First-principles data

orthorhombic CdPb₃Se₂Sn₂Te₄ (Cmmm) was studied in WC (remark: doubtful: it includes the strain energy of another functional's geometry), where its alloy formation enthalpy from the Cmmm parent compounds Pb₃CdSn₂Te₆ and Pb₃CdSn₂Se₆ equals 29.00 meV per atom.